Simulation summary

DFT-PBEsol gives the (100) surface of Cu2NiAsS4 (I-42m) (7.8 Å film) a surface energy of 0.59 J/m².
r2SCAN+SOC predicts that the tetragonal zirconium molybdenum germanide Zr₂MoGe₂ (100) surface (P4/mbm) (6.8 Å film) (remark: doubtful: it includes the strain energy of another functional's geometry) has a surface energy of 2.37 J/m².
HISS predicts that the orthorhombic scandium gallium nitride Sc₃Ga₂N₅ (010) surface (Immm) (4.4 Å film) (remark: doubtful: it includes the strain energy of another functional's geometry) has a surface energy of 1.06 J/m².
HISS gives a (11-20) slab of hexagonal PtAu₃ intermetallic (P-6m2) (4.2 Å film) (remark: doubtful: it includes the strain energy of another functional's geometry) a surface energy of 1.33 J/m².
DFT-r2SCAN predicts that the (010) surface of Ni2Si (Pmmn) (3.8 Å film) has a surface energy of 2.17 J/m².
DFT (LDA) predicts that the trigonal barium strontium sulfide Ba₂SrS₃ (10-10) surface (P-3m1) (11.4 Å film) (remark: doubtful: it includes the strain energy of another functional's geometry) has a surface energy of 1.01 J/m².
vdW-DF3-opt2 predicts that a (10-11) slab of trigonal In₂Au₂Sn intermetallic (P-3m1) (10.1 Å film) (remark: doubtful: it includes the strain energy of another functional's geometry) has a surface energy of 0.70 J/m².
DFT-r2SCAN gives the (001) surface of Ca5Au2 (C2/c) (11.4 Å film) a surface energy of 0.67 J/m².
DFT-HSE06 gives a (100) slab of monoclinic Ga₅Al₇ intermetallic (C2/m) (13.1 Å film) (remark: doubtful: it includes the strain energy of another functional's geometry) a surface energy of 0.67 J/m².
DFT-PBEsol predicts that the (100) surface of LaRuSn3 (I4mm) (4.7 Å film) has a surface energy of 0.98 J/m².
HSE12s+SOC predicts that the (11-20) surface of SrCa2Te3 (P-3m1) (13.6 Å film) (remark: doubtful: it includes the strain energy of another functional's geometry) has a surface energy of 0.63 J/m².
DFT-PBEsol gives the hexagonal calcium palladium indium germanide Ca₃PdIn₃Ge₂ (10-10) surface (P-62m) (12.6 Å film) a surface energy of 0.96 J/m².
HISS gives the tetragonal lanthanum scandium rhodium silicide LaScRhSi₂ (100) surface (I-4m2) (8.3 Å film) (remark: doubtful: it includes the strain energy of another functional's geometry) a surface energy of 1.70 J/m².
DFT-HSE06 gives the (110) surface of Ta8Ni (I4/mmm) (20.2 Å film) (remark: doubtful: it includes the strain energy of another functional's geometry) a surface energy of 2.87 J/m².
DFT-r2SCAN gives the tetragonal SeSiY₂ (001) surface (I4₁/amd) (8.6 Å film) a surface energy of 0.75 J/m².
PET-MAD-S 1.6 (machine-learned potential) gives the cubic BaF₂ (110) surface (6.5 Å film) a surface energy of 0.55 J/m². In the lab, BaF2 (Fm-3m) shows a surface energy of 0.28 J/m² (experimental).